Simulation summary

ScAl$_{3}$(100)/NaCl(100) by r2SCAN+rVV10 (remark: this method failed a lab check: work of separation) -> work of separation 0.822 J/m²
CaF$_{2}$(111)/Al$_{4}$C$_{3}$(0001) by r2SCAN+rVV10 -> work of separation 0.429 J/m², shortest distance across 1.91 Å, interface dipole -1.12 eV
R-3m PtCoO2(0001) on Im-3m Na(111), fit 4 by r2SCAN+rVV10 -> work of separation 3.63 J/m², shortest distance across 2.13 Å, contact potential 5.22 eV
SnS$_{2}$(0001)/Ca$_{2}$AsI(0001) by r2SCAN+rVV10 -> work of separation 0.119 J/m², shortest distance across 3.55 Å, interface dipole 0.558 eV
F-43m GaAs(110) on P21/m In6S7(100) by r2SCAN+rVV10 -> work of separation 0.827 J/m², shortest distance across 2.28 Å, interface dipole -0.351 eV
α-W(100)/Ni$_{2}$Si(100), lattice match 2 by r2SCAN+rVV10 -> work of separation 5.54 J/m², shortest distance across 2.39 Å, contact potential -0.407 eV
R-3m KLaO2(10-14) on Pm-3m CsPbF3(100) by r2SCAN+rVV10 -> work of separation 0.418 J/m², shortest distance across 2.54 Å, interface dipole 0.534 eV
Fm-3m CaSe(100) on P63/mmc CuAlO2(10-10) by r2SCAN+rVV10 -> work of separation 0.482 J/m², shortest distance across 2.52 Å, interface dipole -0.0660 eV
NbRh$_{3}$(100)/rhombohedral GeTe(11$\bar{2}$0) by r2SCAN+rVV10 (remark: this method failed a lab check: work of separation) -> work of separation 3.03 J/m²
NaF(100)/CaTe(100) by r2SCAN+rVV10 -> work of separation 0.517 J/m², shortest distance across 2.38 Å, interface dipole -1.97 eV
PbI$_{2}$(0001)/Sb$_{2}$S$_{3}$(100) by r2SCAN+rVV10 -> work of separation 0.179 J/m², shortest distance across 3.74 Å, interface dipole -0.0716 eV
Pt(111)/hexagonal Si$_{3}$N$_{4}$(0001) by r2SCAN+rVV10 (remark: this method failed a lab check: work of separation) -> work of separation 3.27 J/m²